We ran DD-r2SCAN on Ag on Si's site next to interstitial H in diamond cubic Si [Fd-3m] (net spin 1 μB at charge +1 and 2 μB at charge 0) (remark: the spin is unsure; such values missed their lab check) and found that its vertical emission energy if radiative (electron capture at charge +1) is 0.87 eV, its vertical photoionization energy (electron release from charge 0) is 1.07 eV, its vertical emission energy if radiative (hole capture at charge 0) is 0.08 eV and its vertical photoionization energy (hole release from charge +1) is 0.28 eV.